Calculated properties

Within r2SCAN, TiZn4 [#74] is found to have a spectral width of the indefinite-permittivity range of 0.00 eV and an absorptive part ε_2 of the interband dielectric function averaged from 800 to 2500 nm of 33.